{"formula": "Hf on Si's site near the interface of Hf0.5Zr0.5O2/SiO2 on Si(001)", "case": "2.5 Å into the amorphous SiO2 from interface 2, the first interface of SiO2 with Hf0.5Zr0.5O2, at a site bonded to 4 O", "xc": "HISS", "remark": "one site in one model; shallow levels aren't counted", "equilibrium charge state for any Fermi level position in the Si gap [e]": 0.00}
{"formula": "O_i near the interfaces of HfO₂ with a SiO₂ interlayer on Si(110)", "case": "Δz = 0.4 Å into Si from interface 1 (top (110) face, Si against SiO₂), 2 Si bonded in the 0 state, 2 Si in the -2 state", "xc": "r²SCAN", "remark": "one site in one model; shallow levels aren't counted", "equilibrium charge state for any Fermi level position in the Si gap [e]": 0.00}
{"formula": "near-interface C_Si in the Si₄O₅N₂/Si(001) system", "case": "in the silicon, 3.5 Å away from interface 1", "xc": "TASK", "remark": "one site in one model; shallow levels aren't counted", "equilibrium charge state for any Fermi level position in the Si gap [e]": 0.00}
{"formula": "Si_2O≡Si• dangling bond with added NH₂, near the HfO₂/Si(001) interface", "case": "depth 0.6 Å in the Si, lower (001) face against HfO₂, interface 2", "xc": "HSE06", "remark": "one site in one model; shallow levels aren't counted; a lower structure may be missing; the passivant also bonds to other atoms; its depth differs with its charge", "equilibrium charge state for any Fermi level position in the Si gap [e]": 0.00}